Calculated properties

Task: estimate the DFT (r2SCAN) result for SrZr3CS5 [Amm2].
Answer: heat of formation -1.75 eV atom⁻¹

Q: What does r2SCAN+rVV10 give for AuSbS3 [P21/m]?
A: The heat of formation is -0.17 eV atom⁻¹.

Q: What does DFT (r2SCAN) give for RuB3 [P3m1]?
A: The heat of formation is -0.18 eV atom⁻¹.

Q: What does DFT (r2SCAN) give for L21 Fe2TiGe?
A: The heat of formation is -0.29 eV atom⁻¹.

Q: What does r2SCAN+U give for LiCrB2O5(OH) [C2]?
A: The heat of formation is -2.20 eV atom⁻¹.

Q: What does DFT (r2SCAN) give for MnRhZnAl2 [I4mm]?
A: The heat of formation is -0.54 eV atom⁻¹.

Q: What does r2SCAN+U+rVV10 give for Bi2Ni2O5 [P-1]?
A: The heat of formation is -1.26 eV atom⁻¹.

Q: What does r2SCAN+rVV10 give for NiSnSb2S6 [Pmn21]?
A: The heat of formation is -0.40 eV atom⁻¹.

Task: estimate the r2SCAN+rVV10 result for alpha-PbO2-type SnO2.
Answer: heat of formation -1.94 eV atom⁻¹
Experiment gives SnO2 (tetragonal, P42/mnm) a formation enthalpy of -581 kJ/mol (293 K).

Task: estimate the r2SCAN+rVV10 result for BiSi2Se6 [P21].
Answer: heat of formation -0.43 eV atom⁻¹

Task: estimate the DFT (r2SCAN) result for VRhGa2 [P4/nmm].
Answer: heat of formation -0.46 eV atom⁻¹

Task: estimate the DFT (r2SCAN) result for MnCoAl2 [Cmcm].
Answer: heat of formation -0.30 eV atom⁻¹